DFT results

We ran HSE on the (11-20) Se2 Sm1 Tl1 surface [R-3m] (slab thickness = 4.2 Å) and found that its largest single-site spin moment (m_max) is 5.105 μ_B.

We ran DFT-LDA on a (111) film of Cs2MnBr6 (about 12 Å thick (on the ordered crystal's own axes), with Rb for the outermost Cs) and found that its largest single-site spin moment (m_max) is 2.853 μ_B.

We ran BEEF-vdW on Al1 Cr2 S6 Sc1 [R3] and found that its largest single-site spin moment (m_max) is 2.912 μ_B.

We ran GGA-PBEsol on Li substituting for Ni (6-fold site) in Ni2Mo3O8 [P63mc] (1 in 4) (remark: doubtful: the cells may differ in a second way, such as a distortion that only some of them made, so their differences needn't come from the stated change) and found that its largest single-site spin moment (m_max) is 1.508 μ_B.